DFT results

LDA predicts that orthorhombic RbSrPt4 [Cmmm] has a density of 12.21 g/cm³ and a states at Fermi level of 0.38 per eV per atom.
r²SCAN+U gives orthorhombic Mn2F5 [Cmcm] a density of 3.29 g/cm³ and an energy above competing phases of 9 meV/atom. Measurements on Mn2F5 (phase not stated) find a density of 3.93 g/cm³ (powder, X-ray density from the cell, X-ray diffraction).